Task: estimate the HSE06 result for SrIrCl6 (space group C2/m).
Answer: sizes of the largest moments within atomic spheres (Ir) 0.56 μB

Task: estimate the HSE06 result for gillespite-type SrCrSi4O10.
Answer: sizes of the largest moments within atomic spheres (Cr) 3.04 μB

Task: estimate the HSE06 result for Cs5As2Cl2 (space group Cmce).
Answer: sizes of the largest moments within atomic spheres (As) 0.14 μB

Q: What does HSE06 give for Ni11Ge2Se4 (space group P4mm)?
A: The sizes of the largest moments within atomic spheres (Ni) is 0.97 μB and the sizes of the largest moments within atomic spheres (Se) is 0.13 μB.

Q: What does HSE06 give for SmCrTeO6 (space group P-31c) (remark: 4f moments left out)?
A: The sizes of the largest moments within atomic spheres (Cr) is 2.45 μB.

Task: estimate the HSE06 result for CeRhSi (space group Pnma).
Answer: sizes of the largest moments within atomic spheres (Ce) 0.95 μB

Q: What does HSE06 give for MoO(PO4) (space group Pnma)?
A: The sizes of the largest moments within atomic spheres (Mo) is 0.42 μB.

Q: What does HSE06 give for Sr3Fe2WO9 (space group C2/m)?
A: The sizes of the largest moments within atomic spheres (Fe) is 3.96 μB.

Q: What does HSE06 give for Na2Np2O7 (space group P21/c)?
A: The sizes of the largest moments within atomic spheres (Np) is 0.86 μB.

Q: What does HSE06 give for Mg30CoVO32 (space group P4/mmm)?
A: The sizes of the largest moments within atomic spheres (Co) is 2.60 μB and the sizes of the largest moments within atomic spheres (V) is 2.20 μB.

Task: estimate the HSE06 result for InVF6 (space group Fm-3m).
Answer: sizes of the largest moments within atomic spheres (V) 1.55 μB

Q: What does HSE06 give for In5Se8 (space group F-43m)?
A: The sizes of the largest moments within atomic spheres (Se) is 0.15 μB.